According to LDA, an atomically thin sheet of ReMoS$_4$ has an electronic density of states near the Fermi level (within about 0.2 eV) of 0.470 states/eV per atom.
At the PBEsol level, hexagonal molybdenum phosphide (+2.4% equibiaxial strain in (0001), other strain components zero) shows an electronic density of states near the Fermi level (within about 0.2 eV) of 0.443 states/eV per atom, a Fermi-surface average of v$_F$ of 5.638 10⁵ m/s, a total energy per atom referenced to zero strain of 23.41 meV/atom and an average in-plane stress (σ$_{xx}$ + σ$_{yy}$)/2 (tensile > 0) of 10.67 GPa.
According to PBEsol, R8 Ge (R-3) (-2.25% biaxial strain in the (11-20) plane) has an electronic density of states near the Fermi level (within about 0.2 eV) of 0.129 states/eV per atom, a total energy per atom referenced to zero strain of 8.806 meV/atom and an average in-plane stress (σ$_{xx}$ + σ$_{yy}$)/2 (tensile > 0) of -3.057 GPa.
According to revPBE+SOC, Pt$_2$Si$_3$ (P6$_3$/mmc) has an electronic density of states near the Fermi level (within about 0.2 eV) of 0.305 states/eV per atom.
At the r2SCAN level, Sc2GeSi (Amm2) (-0.5% biaxial strain in the (001) plane) shows an electronic density of states near the Fermi level (within about 0.2 eV) of 0.450 states/eV per atom and a Fermi-surface average of v$_F$ of 4.871 10⁵ m/s.
According to SCAN, InBP$_2$ (P3m1) has an electronic density of states near the Fermi level (within about 0.2 eV) of 0.076 states/eV per atom.
According to revTPSS, WMoGeSi3 (P4mm) (-1% biaxial strain in the (001) plane) has an electronic density of states near the Fermi level (within about 0.2 eV) of 0.116 states/eV per atom.
At the LDA level, platinum dialuminide (PtAl$_2$) (I4/mmm) (under biaxial strain of -3% in the (001) plane) shows an electronic density of states near the Fermi level (within about 0.2 eV) of 0.224 states/eV per atom and a Fermi-surface average of v$_F$ of 9.774 10⁵ m/s.
At the LAK level, BaPtSb (P-6m2) shows an electronic density of states near the Fermi level (within about 0.2 eV) of 0.614 states/eV per atom.
At the PBEsol level, MnHgSeTe (P3m1) (remark: not the ground state) shows an electronic density of states near the Fermi level (within about 0.2 eV) of 0.199 states/eV per atom, a Fermi-surface average of v$_F$ of 2.479 10⁵ m/s and a highest spin magnetic moment among all atomic sites of 4.203 Bohr magnetons.
According to PBEsol, Ni$_2$YLaS$_6$ (P4/mmm) has an electronic density of states near the Fermi level (within about 0.2 eV) of 0.570 states/eV per atom.
At the PBE level, InCa (Pm$\bar{3}$m) shows an electronic density of states near the Fermi level (within about 0.2 eV) of 0.499 states/eV per atom and a Fermi-surface average of v$_F$ of 8.758 10⁵ m/s.
According to PBEsol, WMoGe2Si2 (P4/mmm) has an electronic density of states near the Fermi level (within about 0.2 eV) of 0.145 states/eV per atom, a direction-averaged Drude plasma frequency of 2.598 eV, a free-carrier plasma energy in the ab plane of 2.378 eV, a bare c-axis plasma frequency ω$_p$,c of 2.990 eV, an orientationally averaged ρλ figure of merit of 46.29 10⁻¹⁶ Ω m² and a resistivity–mean free path product in the basal plane of 53.39 10⁻¹⁶ Ω m².
According to PBEsol, HgMnS2 (R3m) (remark: not the ground state; doubtful) has an electronic density of states near the Fermi level (within about 0.2 eV) of 0.056 states/eV per atom and an electron spin polarization in an energy window around E$_F$ of 1.78 %.
According to r2SCAN, GaZn$_5$ (P$\bar{6}$m2) (remark: doubtful: the k-mesh, or the interpolation on it, may be too coarse) has an electronic density of states near the Fermi level (within about 0.2 eV) of 0.239 states/eV per atom.
At the PBEsol level, cubic terbium dihydride (remark: not the ground state; doubtful: the cells may differ in a second way, such as a distortion that only some of them made, so their differences needn't come from the stated change) shows an electronic density of states near the Fermi level (within about 0.2 eV) of 3.266 states/eV per atom.
According to PBEsol, Li$_2$YB$_2$C (I4/mmm) has an electronic density of states near the Fermi level (within about 0.2 eV) of 0.324 states/eV per atom.
At the PBEsol level, Ta5Nb (P2/m) (+1.5% biaxial strain in the (001) plane) shows an electronic density of states near the Fermi level (within about 0.2 eV) of 1.333 states/eV per atom, a total energy per atom referenced to zero strain of 6.535 meV/atom and an average in-plane stress (σ$_{xx}$ + σ$_{yy}$)/2 (tensile > 0) of 3.712 GPa.
At the PBEsol level, Ti2AlAs3 (P-6m2) shows an electronic density of states near the Fermi level (within about 0.2 eV) of 0.467 states/eV per atom.
According to BLYP, scandium monogermanide (ScGe) (Cmcm) (under biaxial strain of -0.5% in the (100) plane) has an electronic density of states near the Fermi level (within about 0.2 eV) of 0.522 states/eV per atom and a Fermi-surface average of v$_F$ of 4.148 10⁵ m/s.
According to PBEsol, Rh$_2$Sb (Fm$\bar{3}$m) has an electronic density of states near the Fermi level (within about 0.2 eV) of 0.419 states/eV per atom, a Fermi-surface average of v$_F$ of 6.992 10⁵ m/s, an arithmetic mean of the Voigt and Reuss shear moduli of 55.46 GPa, an aggregate Young's modulus Y (VRH) of 150.8 GPa, a single-crystal elastic constant C11 of 263.5 GPa and a single-crystal elastic constant C12 of 136.9 GPa.
At the PBEsol level, Bi$_2$PbCd (P$\bar{4}$m2) (remark: doubtful) shows an electronic density of states near the Fermi level (within about 0.2 eV) of 0.343 states/eV per atom.
At the PBE+D3(BJ) level, WReS4 (R3m) shows an electronic density of states near the Fermi level (within about 0.2 eV) of 0.654 states/eV per atom.
At the rSCAN level, BeGeAs$_2$ (R3m) shows an electronic density of states near the Fermi level (within about 0.2 eV) of 0.025 states/eV per atom.